| compound | system | theory | remark | Bader charge on the attacked Na atom [e] | atoms-in-molecules (AIM) net charge of the leaving oxygen [e] | Bader charge on the O atom of the molecule [e] | Bader charge of the transferred hydrogen [e] |
|---|---|---|---|---|---|---|---|
| glassy Na$_2$Si$_2$O$_5$ | reaction Na-O + H2O → Na-OH + H-O of one molecule with one Na-O bond, at one 2.33 Å bond picked as typical, with the attacked Na bonded to 5 O, and the leaving O to 1 Si and 3 Na at angles of 94°, 101° and 113° to the bond, in the product | r²SCAN+rVV10 | a learned potential made the glass; other bonds change too; the attacked bond doesn't fully break | 0.86 | -1.47 | -1.40 | 0.64 |